Calculated properties

compound & symmetry & theory & remark & me* [m_0] \\
\hline
ScGe2NbO8 & No. 82 & DFT-PBEsol & doubtful & 1.98 \\